With r²SCAN, we obtain for Al3GaO6 [P-1] an energy spacing of the two uppermost valence bands of 0.34 eV.

With r²SCAN, we obtain for Rb4Ca3H10 [I4/mmm] an energy spacing of the two uppermost valence bands of 0.01 eV.

With r²SCAN, we obtain for ClF2La [Cmcm] an energy spacing of the two uppermost valence bands of 0.42 eV.

Calculations on Ac4F2O2Se3 [P-3m1] with r²SCAN yield an energy spacing of the two uppermost valence bands of 0.00 eV.

Calculations on Mg6O8Pd [Fm-3m] with r²SCAN yield an energy spacing of the two uppermost valence bands of 0.00 eV.

With r2SCAN+rVV10, we obtain for Cl6CsHPt [P1] an energy spacing of the two uppermost valence bands of 0.30 eV.

Calculations on AtCsO3 [R3m] with r²SCAN yield an energy spacing of the two uppermost valence bands of 0.46 eV.

Calculations on AgK3P2Rb2 [P63/mmc] with r2SCAN+rVV10 yield an energy spacing of the two uppermost valence bands of 0.00 eV.

Calculations on Ca2O4Ti [Fddd] with r²SCAN yield an energy spacing of the two uppermost valence bands of 0.00 eV.

Calculations on K2Pb2Ti2O7 [P-3] with r²SCAN yield an energy spacing of the two uppermost valence bands of 0.42 eV.

With r²SCAN, we obtain for AlB14Na [Imma] an energy spacing of the two uppermost valence bands of 0.08 eV.

With r2SCAN+rVV10, we obtain for C26H6F10N2 [P-1] an energy spacing of the two uppermost valence bands of 0.07 eV.